The (111) surface of TiZnAl2 [P4/mmm] was studied in r2SCAN, where its adsorption energy of whole NH3 in r2SCAN equals -0.76 eV. Within r2SCAN, the Bi5In4Ba5 (001) surface [P4nc] is found to have an adsorption energy of whole NH3 in r2SCAN of -0.56 eV. Within r2SCAN, the Cu3SiTe4 (001) surface [I-42m] is found to have an adsorption energy of whole NH3 in r2SCAN of -0.42 eV. the Ga4Mn (110) surface [Im-3m] was studied in r2SCAN, where its adsorption energy of whole NH3 in r2SCAN equals -0.53 eV. Within r2SCAN, the SnHo4Se3 (100) surface [I4/mmm] is found to have an adsorption energy of whole NH3 in r2SCAN of -1.01 eV. the Sn3Ca9O2 (01-12) surface [P-3m1] was studied in r2SCAN, where its adsorption energy of whole NH3 in r2SCAN equals -0.89 eV. Within r2SCAN, the Nb4TiC4 (001) surface [I4/m] is found to have an adsorption energy of whole NH3 in r2SCAN of -0.96 eV. the C40 titanium disilicide (10-11) surface was studied in r2SCAN, where its adsorption energy of whole NH3 in r2SCAN equals -0.92 eV.